Compound	Space group	System	Method	Adsorption energy of NH3 by HSE06+D4 [eV]
Ca<sub>2</sub>BeZn<sub>3</sub>P<sub>4</sub> (calcium beryllium zinc phosphide)	P-3m1	(0001) surface	the study of adsorption in HSE06+D4 (starting from r2SCAN's structures)	-1.26
AgScHfSe<sub>2</sub>S<sub>2</sub>(110) surface	P4<sub>1</sub>22	slab: large	the study of adsorption in HSE06+D4 (starting from r2SCAN's structures)	-1.33